Computed values

| crystal | system | theory | remark | electron affinity χ [eV] |
|---|---|---|---|---|
| As$_{2}$Se$_{3}$ | atomically thin sheet | PBE+D3(BJ) | - | 4.33 |
| ordered InTe$_{0.5}$Se$_{0.5}$ | atomically thin sheet, +1.5% biaxial strain in its plane | DFT-LDA | doubtful | 4.85 |
| Te$_{2}$W | atomically thin sheet | DFT-LDA | - | 3.74 |
| BrGeI | atomically thin sheet, +1.5% biaxial strain in its plane | HSE06@PBE | doubtful | 3.83 |
| SeTeW | atomically thin sheet, +1.5% biaxial strain in its plane | DFT (r2SCAN) | doubtful | 3.56 |
| ordered Cd$_{0.5}$Hg$_{0.5}$Br$_{2}$ | atomically thin sheet | hybrid DFT (HSE06) | - | 4.65 |
| PbSO4 | sheet, on the lattice of SnSO4 | DFT (PBEsol) | - | 3.72 |
| BiSbSeTe$_{2}$ | atomically thin sheet, +4% biaxial strain in its plane | HSEsol | doubtful | 5.26 |
| BrNSn | atomically thin sheet | DFT (PBEsol) | - | 5.02 |
| ordered InSe$_{0.75}$S$_{0.25}$ | atomically thin sheet | DFT (r2SCAN) | doubtful | 4.27 |
| Bi3SbSe6 | sheet | PW91 | doubtful | 4.99 |
| ordered MoS$_{0.5}$Se$_{1.5}$ | atomically thin sheet, +1.6% biaxial strain in its plane | DFT (PBEsol) | doubtful | 4.28 |
| PdPtS$_{2}$Se$_{2}$ | atomically thin sheet, +1% uniaxial strain along a shortest lattice vector | PW91 | doubtful | 4.56 |
| GeS | atomically thin sheet, on the lattice of SnS | DFT-LDA | - | 3.92 |
| BrCrS | atomically thin sheet, -2.4% uniaxial strain in its plane, at right angles to a shortest lattice vector | PBEsol+U | - | 5.81 |
| O$_{4}$SSn | atomically thin sheet | DFT (PBEsol) | - | 3.61 |
| ZrS2 | sheet | PBE0@PBE | - | 4.48 |
| Pt$_{4}$Se$_{10}$Sn | atomically thin sheet, +2% biaxial strain in its plane | DFT (PBE) | - | 4.41 |
| S$_{8}$Sn$_{3}$Zr | atomically thin sheet | WC | - | 6.03 |
| Bi2SeTe2 | sheet, +2% uniaxial strain in its plane, at right angles to a shortest lattice vector, other dimensions held | HSE06@PBE | doubtful | 4.86 |
| Br$_{6}$MgSn | atomically thin sheet | LDA+U | - | 5.18 |
| BiP | sheet | HSE06@PBE | doubtful: the step to a band edge, which was taken from another method's bands, may not hold here | 3.56 |
| Hf$_{2}$PtS$_{5}$Se | atomically thin sheet | SCAN | doubtful | 4.86 |
| BiInSb$_{4}$Se$_{6}$Te$_{3}$ | atomically thin sheet, +4.8% biaxial strain in its plane | RPBE | doubtful | 4.85 |
| Al$_{2}$GaIn$_{3}$Se$_{6}$ | atomically thin sheet, +2.25% uniaxial strain along a shortest lattice vector | DFT (r2SCAN) | doubtful | 4.50 |
| InGaSe2 | sheet | PBE0@PBE | doubtful | 3.89 |
| S$_{3}$Sb$_{2}$ | atomically thin sheet | DFT (PBEsol) | - | 4.25 |
| Bi$_{2}$GeSe$_{2}$Te$_{2}$ | atomically thin sheet | hybrid DFT (HSE06) | doubtful | 4.53 |
| MoS$_{2}$ | atomically thin sheet, +1% biaxial strain in its plane | DFT (PBEsol) | - | 4.34 |
| Bi$_{2}$Te$_{3}$ | atomically thin sheet, -0.5% biaxial strain in its plane | MS2 | - | 4.32 |
| BiSbSe$_{2}$Te | atomically thin sheet | DFT (PBE) | - | 4.84 |
| GeSSe | atomically thin sheet | RPBE | doubtful | 5.45 |